1. Hf_In + H near the interface of amorphous HfO₂ on amorphous In₂O₃, distance from interface 1 into the amorphous In₂O₃: 3.0 Å: HISS (remark: one site in one model; a metastable level in HSE06; the glass itself may hold the carrier; includes a wider rearrangement of the stack; the same calculation in HSE06 missed its lab check) transition level above valence band of amorphous In2O3 (+4/+3) 2.86 eV
2. CH adsorbed on Mo(111), 1.2 nm² surface supercell: rev-vdW-DF2 (remark: the surface itself rearranges; at best metastable in rev-vdW-DF2) work function (10.0 per nm²) 3.76 eV, mean Bader charge per adsorbate (10.0 per nm²) -0.99 e, work function (10.8 per nm²) 3.88 eV, mean Bader charge per adsorbate (10.8 per nm²) -0.95 e, work function (11.6 per nm²) 3.94 eV, mean Bader charge per adsorbate (11.6 per nm²) -0.90 e
3. gas-phase dissociation Ru(CO)4(NMe3) → Ru(CO)3(NMe3) + CO: ωB97M-V//ωB97X-D3(BJ) (remark: not checked against measurements) bond dissociation energy at 0 K 1.14 eV
4. coincidence interface of Al3Sc(111) with Si-terminated 3C-SiC(111), surface cell ratio 4:13, misorientation 13.9°, ε1 = 4.1% and ε2 = 4.1% in SiC: r2SCAN+rVV10 (remark: not checked against measurements; an idealized interface; the partner is strained, as a thick film wouldn't be) work of cleaving inside the Al3Sc, leaving its interfacial layer attached 2.60 J/m²